First-principles data

| formula | symmetry | case | method | remark | result |
|---|---|---|---|---|---|
| an O vacancy holding one H in amorphous InGaZnO4 of low density (5.24 g/cm³) | - | - | HISS | a learned potential made the glass; not checked against measurements; some of its traps are shallow in r2SCAN, and may ionise in a larger cell; at some sites another trap is over 1 eV lower | spread (1σ) of the +1/-1 defect transition level over sites, once any downhill hop has occurred in each charge state 0.26 eV |
| rhombohedral LaAlO3 | R-3c | Co on Al's site, net spin 2 μB at charge 0 and 3 μB at charge -1, in a metastable form at charge 0 | HSE06 | a lower electronic state was found; such barriers missed their lab check, and real ones can be far lower | classical thermal barrier for electron capture from the 1D configuration-coordinate model, starting charge state 0 0.92 eV; Marcus-theory energy barrier to electron capture, initial charge 0 0.99 eV; classical activation energy for hole capture at charge -1, from the CC diagram 0.20 eV; Marcus barrier height for hole trapping at the defect with charge -1 0.15 eV |
| c-BAs | - | H$_\text{i}$, overall spin moment 1 μB when the defect charge is 0, 0 μB when it is -1, metastable arrangement when it is 0 | r2SCAN + one-dimensional multiphonon theory with HSE06 coupling | from an extrapolated curve; other routes probably dominate; near or past the s-wave limit, so it only shows fast capture; such values missed their lab check badly, and real capture can be far faster | direct nonradiative multiphonon hole capture cross section at T = 300 K, initial charge state -1 1.2e-13 cm² |
| gallium zinc oxide (amorphous, 1 Ga per 1 Zn) | - | O atom (bonded to 2 Ga and 2 Zn; 3.03 Å from the defect) at an O vacancy (charge +2; the missing O was bonded to 1 Ga and 2 Zn; nearest metals Zn at 2.5 Å, Zn at 2.5 Å, Ga at 2.8 Å, Ga at 3.1 Å and Ga at 3.4 Å) | LAK on r2SCAN geometries | such values missed their lab check; a learned potential made the glass; includes a lasting rearrangement of the glass | oxygen-17 quadrupolar coupling C_Q 3.21 MHz |